First-principles data

compound  space group  system  functional  remark  result
B_C–H complex near the interface between SiO$_2$ and the polar faces of 4H-SiC  -  6.4 Å from the SiO$_2$/4H-SiC(0001) Si-face interface (interface 1), on the 4H-SiC side  HSE06  one site in one model; not checked against measurements  binding energy (bound if positive) versus interstitial H at a depth of 7.0 Å in 4H-SiC, Fermi energy at the VBM of 4H-SiC 0.98 eV; hydrogen binding energy (> 0 if bound) relative to the interstitial 7.0 Å within 4H-SiC, E$_F$ at mid-gap of 4H-SiC 1.62 eV
interstitial chlorine in amorphous indium gallium zinc oxide (In:Ga:Zn = 1:3:2)  -  -  DD-PBE0  a learned potential made the glass; not checked against measurements; a lower hop is often missed; one hop doesn't show how mobile it is  σ(E$_m$,min) over sites, Cl single hop, q = -1 0.70 eV
hydroxylated α-Al$_2$O$_3$(0001) with a bridging OH density of 15.3 nm⁻²  -  band of the skeletal bend at CH bonded to two C (the 3rd highest in wavenumber of 4 such; one mode per cell) at the reacting site after the step O-H* + SiPh(OMe)3 → O-SiPh(OMe)2* + MeOH, 1.4 nm² surface cell  PBEsol  such values missed their lab check in r2SCAN+rVV10; the product may have lower forms  harmonic frequency 608 cm⁻¹
gallium zinc oxide (amorphous, 1 Ga per 1 Zn)  -  O atom (bonded to 1 Ga and 2 Zn; 2.91 Å from the defect) at an O vacancy holding one H (charge +1; as H on metal; the missing O was bonded to 1 Ga and 3 Zn; nearest metals Ga at 1.9 Å, Zn at 2.1 Å, Zn at 2.7 Å, Ga at 2.8 Å and Zn at 3.1 Å)  r2SCAN  such values missed their lab check; a learned potential made the glass  NQCC C_Q for ¹⁷O 3.94 MHz; EFG asymmetry parameter η 0.65
the aqueous oxidation of the Si-Si bond of Si(OH)-Si at a corner of a ten-atom cage cut from silicon and capped with H, as on a (111) face (a cluster model of silicon) by H2O2 with F⁻  -  3 further explicit waters, etchant at 1 mol/L, its parts already together, multistep oxidation  ωB97M-V/C-PCM//B3LYP-D4  this method missed its lab check  ΔG(separated reactants → reactant complex) at 25 °C 10.7 kJ mol⁻¹; ΔG$_{IM}$ relative to the sum of the isolated reactants (adduct intermediate, T = 25 °C) 50.5 kJ mol⁻¹; G(TS2) − G(separated reactants) for Si–O bond making, Si–Si and O–O bond breaking and H transfer at 25 °C 66.7 kJ mol⁻¹; free energy of the product complex with respect to the isolated reactants at 25 °C -490.8 kJ mol⁻¹
interstitial hydrogen in amorphous indium silicon zinc oxide (In:Si:Zn = 3:1:2)  -  sample #5, 145 atoms  HSE06 (relaxed in HSE06) + transition-state theory with r2SCAN prefactors  a learned potential made the glass; the activation energy is too high, to judge by measurements on In-Ga-Zn oxides; the highest saddle's energy is only estimated  log D (base 10, D in cm²/s) for the +1 charge state at 100 °C -17.1; log D (base 10, D in cm²/s) for the +1 charge state at 200 °C -13.8; log D (base 10, D in cm²/s) for the +1 charge state at 300 °C -11.6; log D (base 10, D in cm²/s) for the +1 charge state at 400 °C -10.1
surface reaction CH$_3$OH(ads) → CH$_3$(ads) + OH(ads) on CO-covered Mo(110) (7.1 CO per nm²)  -  supercell area of 1.12 nm²  r2SCAN+rVV10//rev-vdW-DF2  not checked against measurements  ΔE of reaction with adsorbates at infinite separation -1.53 eV
aqueous conversion of [WO(C6H6O7)(OH)(H2O)] (distorted octahedral, doublet, ligand bound by 1 alcohol OH and 2 carboxyl O, protonated at carboxyl O and coordinated alcohol O) to [WO(C6H7O7)(OH)2] (octahedral, doublet, ligand bound by 1 alcohol OH and 2 carboxyl O, protonated at carboxyl O ×2 and coordinated alcohol O)  -  balanced by liquid water; ligand, in any protonation state: citrate  LC-ωPBE-D3(BJ)/SMD//B3LYP-D4 with no outer waters  not checked against measurements  standard Gibbs free energy change at 25 °C 17.0 kJ mol⁻¹
cubic Sc2O3  Ia-3  F on O's site next to a vacancy of O, charge +1  r2SCAN  leaves out electrons in basins with no nucleus  Bader charge of one Sc atom 1.3 Å from the defect center 1.79 e; Bader charge of one O atom 2.0 Å from the defect center -1.41 e; net Bader charge on a single Sc atom 2.9 Å from the defect centre, 3rd highest in value among 3 inequivalent sites there 1.86 e; Sc Bader charge Q$_B$ (single atom, 2.9 Å from defect centre, 2nd highest value among 3 types there) 1.92 e; Bader charge of Sc (mean over 2 atoms 2.9 Å from the defect's centre, the highest in value of 3 sorts there) 2.06 e; Bader charge of one O atom 3.1 Å from the defect center -1.38 e
bare Cu(100) surface  -  Cl atom (bonded to Mo) of intact adsorbed MoO2Cl2, θ = 0.99 nm⁻²  r2SCAN+rVV10  at best metastable, as a reacted form is lower  bond distance R(Cl–Mo) 2.27 Å; height along the surface normal, measured from the adsorbate-free slab's topmost heavy atom 4.2 Å
ferroelectric orthorhombic HfO$_2$  -  N$_\text{O}$ defect, charge +3, at a 3-fold site of O, C1 symmetry, local vibrational mode: the highest of 2, mainly a stretch of O-N  r2SCAN  its lab check passed, but had no case like this  isotopic shift in harmonic frequency on replacing the defect's ¹⁴N with ¹⁵N -19.1 cm⁻¹; Δω$_{harm}$ (¹⁶O → ¹⁸O at an O site 1.45 Å from the defect N) -13.6 cm⁻¹
bare, unpassivated (100) MgO  -  N atom (bonded to 2 C and Sn) of intact adsorbed Sn(NMe2)4, θ = 0.71 nm⁻²  r2SCAN ΔSCF on r2SCAN+rVV10 geometries  not checked against measurements  N 1s core-level shift (CLS) referenced to N with 2 C and one Sn as bonded neighbors in the isolated Sn(NMe2)4 molecule -1.23 eV; N 1s core-electron binding-energy shift excluding final-state relaxation, relative to N coordinated by 2 C and Sn in gas-phase Sn(NMe₂)₄ -0.52 eV; final-state contribution to the N 1s core-level shift vs. N bonded to 2 C and Sn in gas-phase Sn(NMe2)4 -0.71 eV
indium gallium oxide (amorphous, 2 In per 1 Ga)  -  Ga atom (bonded to 5 O; 3.91 Å from the defect) at an O vacancy holding one H (charge +1; as H on metal; the missing O was bonded to 2 In and 2 Ga; nearest metals Ga at 2.0 Å, In at 2.0 Å, In at 2.2 Å, Ga at 2.5 Å and Ga at 3.7 Å)  HSE06 on r2SCAN geometries  such values missed their lab check; a learned potential made the glass  ⁷¹Ga C_Q 14.3 MHz
stepped Ru(10$\bar{1}$5) with one Ru atom at a depth of 2.3 Å replaced by Sc  -  -  r2SCAN+rVV10 on rescaled rev-vdW-DF2 geometries  the same calculation in rev-vdW-DF2 missed its lab check on pure metals  substitutional formation energy E$_{form}$ (Sc supplied by solid scandium, Ru removed to solid ruthenium) -0.81 eV; E$_{segr}$ from a like site at 3.9 Å depth to this site (negative if exothermic) -0.25 eV
amorphous In-Zn oxide (In:Zn = 5:1)  -  In atom (bonded to 6 O; 3.76 Å from the defect) at an O vacancy (charge +2; the missing O was bonded to 3 In; nearest metals In at 2.1 Å, In at 2.1 Å, In at 2.7 Å, Zn at 3.0 Å and In at 3.8 Å)  HSE06 on r2SCAN geometries  such values missed their lab check, which had only other elements; a learned potential made the glass  ¹¹⁵In quadrupolar coupling constant C_Q 355 MHz
amorphous oxide with a metal composition of In:Ga:Zn = 5:1:3  -  Zn atom (neighbours O at 1.93, 1.96, 2.02 and 2.07 Å; nearest metal Zn at 3.00 Å; 3.52 Å from the defect) at interstitial H (charge +1; as a hydroxyl; nearest metals Zn at 2.4 Å, Ga at 2.4 Å, In at 2.4 Å, In at 2.5 Å and Zn at 2.6 Å)  LAK ΔSCF on r2SCAN geometries  not checked against measurements; a learned potential made the glass; without the cell's charged background, about 0.2 eV higher per unit of positive charge  Zn 2p BE shift vs. mean Zn BE of the defect-free film 0.21 eV
Sc-doped InGaZnO$_4$ (R3m, 11.1% of In sites substituted, 1.4×10²¹ cm⁻³)  -  ordered uncharged dopants in a crystal with separate gallium and zinc layers, r2SCAN-optimized lattice of the undoped material, spin-orbit effects ignored  TASK on r2SCAN geometries  not checked against measurements  root-mean-square matrix element for electron scattering by dopants, multiplied by the cell volume, at wavevector transfer 0.73 Å⁻¹ and 1.51 eV from the band edge 50 eV Å³
gas-phase N$_2$H$_4$ activation by Rh(CH$_2$CHCH$_2$)(CO) through oxidative addition to yield Rh(CH$_2$CHCH$_2$)(NH$_2$)$_2$(CO)  -  -  PBE0-D3(BJ)//ωB97X-D3(BJ)  the same calculation in ωB97M-V missed its lab check on activation energies; spin-contaminated  ΔH‡ (298 K, singlet path, vs. separated reactants) 60.1 kJ mol⁻¹
hexagonal GaN  -  Mn$_\text{Ga}$-In$_\text{Ga}$ associate, +2 charge state, S = 1, near-C1 symmetry  HSE06  -  spin population summed over all Ga atoms 0.10 electrons; spin population summed over all In atoms 0.01 electrons; spin population summed over all Mn atoms 2.22 electrons; spin population summed over all N atoms -0.33 electrons
Al$_3$YN$_4$  Cm  Pt$_\text{Y}$ defect, alloy with ordered site occupancies  r2SCAN  -  shortest Pt–N bond length, q = +3 1.89 Å; Pt displacement from the ideal lattice site, charge state +3 0.10 Å; shortest Pt–N bond length, q = +2 1.94 Å; Pt displacement from the ideal lattice site, charge state +2 0.06 Å; shortest Pt–N bond length, q = 0 1.99 Å; Pt displacement from the ideal lattice site, charge state 0 0.42 Å
Al  Fm$\bar{3}$m  Ge randomly substituted for Al, defect-to-lattice-site ratio 12.0:100  r2SCAN on PBEsol geometries  -  approximate Al share of the projected DOS at the Fermi level 75 %; approximate Ge share of the projected DOS at the Fermi level 24 %
amorphous In-Zn oxide (In:Zn = 1:1)  -  In atom (bonded to 4 O; 2.68 Å from the defect) at an O vacancy holding two H (charge 0; as two H on metals; the missing O was bonded to 3 In and 1 Zn; nearest metals Zn at 1.9 Å, In at 2.1 Å, In at 2.2 Å, In at 2.8 Å and In at 3.0 Å)  r2SCAN  such values missed their lab check, which had only other elements; a learned potential made the glass  ¹¹⁵In quadrupolar coupling constant C_Q 215 MHz; EFG asymmetry parameter η 0.45
bilayer of GaSe-type Ga2SSe (S-Ga-Ga-Se from the bottom) on ZrS2 in AbC AccA stacking  -  stacking sequence read from the bottom up, capital letters denote anions, lattice-matched by strain  optB86b-vdW  not checked against measurements  electrostatic potential difference (vacuum above minus vacuum below) 289.9 mV; rigid-layer shear mode frequency 17.2 cm⁻¹; interlayer breathing frequency ω$_{LB}$ in the rigid-layer model 34.9 cm⁻¹
pristine Ir(111)  -  band of the antisymmetric Ru-C stretch of CH bonded to two C and Ru (the lower in wavenumber of 2 such; one mode per cell) at the reacting site after the step Ru(EtCp)2 → C14H17Ru* + H* (Ru(EtCp)2 dissociates at a C-H bond of an ethyl's CH3), 1.0 nm² surface cell  PBEsol  such values missed their lab check in r2SCAN+rVV10; the product may have lower forms  harmonic frequency 398 cm⁻¹